- ZrPd₆Ga [P4/mmm, No. 123]: r2SCAN+D3(BJ)-ATM density of states within about 0.4 eV of the Fermi level 0.386 states/eV per atom
- Ca₈Pt₅Au [I4̄, No. 82]: r2SCAN density of states within about 0.4 eV of the Fermi level 0.383 states/eV per atom
- Pt₂Se₃Te [P2/m, No. 10]: r2SCAN+rVV10 density of states within about 0.4 eV of the Fermi level 0.264 states/eV per atom
- CrRuIr₆ [P4/mmm, No. 123], point defect Ag_{Ir} (site 1 of 2), 1-in-24 replacement: r2SCAN-L density of states within about 0.4 eV of the Fermi level 0.965 states/eV per atom, spin polarisation near the Fermi level 6.19 %, net spin moment of the cell 7.578 μB, largest spin moment on one atom 2.338 μB
- La₄Te₇ [Cmm2, No. 35], point defect I_{Te} (5-fold site), 1-in-21 replacement: HISS density of states within about 0.4 eV of the Fermi level 0.137 states/eV per atom
- Ta₂CSb₂ [R3̄m, No. 166]: rVV10 density of states within about 0.4 eV of the Fermi level 0.475 states/eV per atom
- Sc₅SiS₅ [C2/m, No. 12], point defect V_{Sc}× (site 3 of 3), 44 atoms/cell: r2SCAN density of states within about 0.4 eV of the Fermi level 0.146 states/eV per atom
- FePd₂Au [P4/mmm, No. 123], point defect V_{Fe}×, 32 atoms/cell: PBEsol density of states within about 0.4 eV of the Fermi level 0.696 states/eV per atom, spin polarisation near the Fermi level -47.91 %, net spin moment of the cell 26.11 μB, largest spin moment on one atom 3.141 μB
- Zr₈CO₃ [C2/m, No. 12], point defect V_{Zr}× (site 3 of 3), 36 atoms/cell: MS-PBEl density of states within about 0.4 eV of the Fermi level 0.625 states/eV per atom
- Mg₃Y₃IrPt₂ [P31m, No. 157], point defect Irᵢ×, 27 atoms/cell: LDA density of states within about 0.4 eV of the Fermi level 0.595 states/eV per atom
- CaZn₂Sn₂ [P4/nmm, No. 129], point defect V_{Zn}× (5-fold site), 30 atoms/cell: r2SCAN density of states within about 0.4 eV of the Fermi level 0.252 states/eV per atom
- LiZrMn₂Se₆ [P3̄m1, No. 164], point defect V_{Se}× (next to 3 Mn), 30 atoms/cell: HSE06 density of states within about 0.4 eV of the Fermi level 0.204 states/eV per atom, spin polarisation near the Fermi level 96.34 %, net spin moment of the cell 23 μB, largest spin moment on one atom 4.214 μB
- HfZrCN [P4mm, No. 99], point defect N_{C}× (next to 4 Hf and 2 Zr), 48 atoms/cell: vdW-DF3-opt1 density of states within about 0.4 eV of the Fermi level 0.245 states/eV per atom
- Sr₂YRh₄Sb₃ [P4̄m2, No. 115], point defect V_{Sr}×, 30 atoms/cell: MS-PBEl (remark: doubtful: the average over energy may be far from the value at the Fermi level itself, and can even change the other way) density of states within about 0.4 eV of the Fermi level 0.643 states/eV per atom
- Cr₃Ni₅ [Cmmm, No. 65], point defect V_{Cr}× (next to 4 Cr and 8 Ni), 32 atoms/cell: r2SCAN+rVV10 (remark: doubtful) density of states within about 0.4 eV of the Fermi level 1.072 states/eV per atom, spin polarisation near the Fermi level 36.97 %, net spin moment of the cell 22.53 μB, largest spin moment on one atom 2.837 μB
- Zr3HfTi2Ge2P [Amm2]: r2SCAN density of states within about 0.4 eV of the Fermi level 0.412 states/eV per atom, energy of mixing from Zr3Ti3Ge2P and Zr3Hf3Ge2P in the P-62m structure 7.724 meV/atom
- Sc₆Ge₂PS₃ [P1̄, No. 2], point defect I_{S} (site 2 of 2), 1-in-9 replacement: PBEsol density of states within about 0.4 eV of the Fermi level 0.298 states/eV per atom
- Ni₅Ga₂Si [I4/mmm, No. 139], point defect Si_{Ni}× (next to 8 Ni and 4 Si), 32 atoms/cell: r2SCAN+rVV10 (remark: doubtful: the average over energy may be far from the value at the Fermi level itself, and can even change the other way) density of states within about 0.4 eV of the Fermi level 0.507 states/eV per atom
- La₃Ni₄Ga₂ [C2/m, No. 12], point defect Cd_{Ga}, 1-in-6 replacement: r2SCAN+SOC density of states within about 0.4 eV of the Fermi level 0.744 states/eV per atom
- Hf3MoC4 [P-1], Si substituting for C (next to 5 Hf and 1 Mo), 1 in 16: r2SCAN density of states within about 0.4 eV of the Fermi level 0.326 states/eV per atom
- B20 NiSi [P213], Be substituting for Ni, 1 in 16: r2SCAN+rVV10 density of states within about 0.4 eV of the Fermi level 0.362 states/eV per atom
- Sc₃Ti₃FeBi₂ [P6̄2m, No. 189]: PBEsol density of states within about 0.4 eV of the Fermi level 1.080 states/eV per atom, spin polarisation near the Fermi level 4.44 %, largest spin moment on one atom 0.943 μB, magnetocrystalline anisotropy (positive for an easy axis) -0.042 meV/atom, magnetocrystalline anisotropy per volume (positive for an easy axis) -0.332 MJ/m³, orbital moment of the most magnetic element 0.022 μB
- Ge₁₀Si₅C [Pm, No. 6], point defect Al_{Ge} (site 3 of 10), 1-in-20 replacement: r2SCAN+SOC density of states within about 0.4 eV of the Fermi level 0.106 states/eV per atom
- Ti₄Ni₂P₃ [Amm2, No. 38], point defect Ta_{Ti} (site 1 of 3), 1-in-16 replacement: PBEsol density of states within about 0.4 eV of the Fermi level 0.562 states/eV per atom
- SrAg5 [F-43m]: LAK density of states within about 0.4 eV of the Fermi level 0.422 states/eV per atom
- ZrIrGa₅ [P4/mmm, No. 123]: OFR2 density of states within about 0.4 eV of the Fermi level 0.366 states/eV per atom
- LaYAgCu [F-43m], Ca substituting for Y, 1 in 8: LDA density of states within about 0.4 eV of the Fermi level 0.916 states/eV per atom
- YIrAsO [P4/nmm], Rh substituting for Ir, 1 in 8: vdW-DF2 density of states within about 0.4 eV of the Fermi level 0.410 states/eV per atom
- delafossite PtCoO₂, point defect Ag_{Pt}, Ag doping level: 25%: vdW-DF3-opt1 density of states within about 0.4 eV of the Fermi level 0.294 states/eV per atom
- Ni₂Se₃(0001) slab [R3̄c, No. 167], 5.2 Å thick film: PBEsol density of states within about 0.4 eV of the Fermi level 0.843 states/eV per atom, spin polarisation near the Fermi level -14.44 %, largest spin moment on one atom 0.677 μB
- PtAu₅Cu₆ [Immm, No. 71]: r2SCAN density of states within about 0.4 eV of the Fermi level 0.254 states/eV per atom
- Ti2Fe2RhPtAl2 [P-4m2], Au substituting for Rh, 1 in 4: PBEsol density of states within about 0.4 eV of the Fermi level 0.535 states/eV per atom, spin polarisation near the Fermi level 44.15 %, net spin moment of the cell 5.891 μB, largest spin moment on one atom 1.015 μB